DFT results

Q: What does r2SCAN give for Mg at the Σ7(321)[-111] symmetric tilt GB in fcc Ir (substituting for Ir, 3.62 solute atoms per nm²) (remark: the solute changed the boundary's structure)?
A: The shortest Mg-Ir contact is 2.66 Å, the q_Bader(Mg solute) is 1.65 e and the Δδ_n (normal expansion, relative to clean GB) is 0.07 Å.